DFT results

At the PBEsol level, Pd5ZnSe (P4/mmm) shows an atomic volume of 15.2 Å^3/atom.

At the LDA level, In3AlS6 (Cm) (+2.4% shear strain between [100] and [010]) (remark: doubtful: the cells may differ in a second way, such as a distortion that only some of them made, so their differences needn't come from the stated change) shows an elastic strain energy of 0.142 meV per atom and a stress in shear of 0.509 GPa.

At the r2SCAN level, In2Ga2As3Sb (P3m1) (+1% biaxial strain in the (0001) plane) shows a (0001) out-of-plane strain of -0.426 %.

According to LAK, L12 Pt$_{3}$V (ε_[111] = +1%, uniaxial) (remark: doubtful) has a net spin moment of 0.36 μB/atom. As measured, unstrained Pt3V (Cu3Au type, Pm-3m) has a saturation moment per atom of 0.0253 μB (atomically ordered).

At the PBEsol level, SnCGe2 (P-4m2) shows a calculated bandgap of 0.00 eV.

At the HSE06 level, ordered Cd$_{0.6}$Zn$_{0.4}$Te (R3m) (ε_[11-20] = +1.5%, uniaxial) shows an atomic volume of 33.0 Å^3/atom.

According to HSE06, Ga$_{5}$Co$_{2}$La (Immm) has a calculated bandgap of 0.00 eV.

At the r2SCAN level, ZnBeMgTe$_{3}$ (P3m1) shows a minimum optical phonon frequency ω$_{min}$ at the Γ point (imaginary modes negative) of 37.86 cm^-1, an isotropic average of the lattice thermal conductivity tensor at 300 K of 12.13 W m⁻¹ K⁻¹, a phonon thermal conductivity perpendicular to the c-axis at 300 K of 13.37 W m⁻¹ K⁻¹, a lattice contribution to the c-axis thermal conductivity at 300 K of 9.644 W m⁻¹ K⁻¹ and a κ$_{l}$,avg (300 K, no isotope scattering) of 12.82 W m⁻¹ K⁻¹.